First-principles data

[r2SCAN] FeCoB (space group Ima2, orthorhombic): net spin moment = 1.2 μB/atom
[r2SCAN] Ca4MgAgSi2 (space group I4/mcm, tetragonal): formation energy from the elements = -0.4 eV atom⁻¹
[r²SCAN+rVV10] B11O3S9 (space group P3, trigonal): crystal density = 2.49 g/cm³, formation energy ΔE_cp relative to the most competing phases = 27 meV per atom, atomization energy per atom = 5.51 eV atom⁻¹
[r²SCAN+U+rVV10] ZnMn2WO6 (space group R3, rhombohedral): B_0 = 146 GPa
[r²SCANh] KGaTe2 (space group Fdd2, orthorhombic): net spin moment = 0.0 μB/atom
[r2SCAN] Cr5B4 (space group Pmmn, orthorhombic): largest atom-resolved magnetic moment = 2.15 Bohr magnetons, volume magnetization μ_0M = 0.00 T, Fermi-level spin polarization magnitude = 0.00 %
[r²SCAN+rVV10] Ir2SiO7 (space group P2, monoclinic) (remark: the magnetic order is undecided): largest atom-resolved magnetic moment = 0.57 Bohr magnetons, volume magnetization μ_0M = 0.06 T, Fermi-level spin polarization magnitude = 2 %, energy of the lowest non-ferromagnetic order relative to the ferromagnetic state = 0.0 meV per magnetic atom
[r2SCAN] Y2PtAs2 (space group P63/mmc, hexagonal): crystal density = 7.80 g/cm³, formation energy ΔE_cp relative to the most competing phases = 34 meV per atom, atomization energy per atom = 5.45 eV atom⁻¹, electronic DOS g(E_F) = 0.19 per eV per atom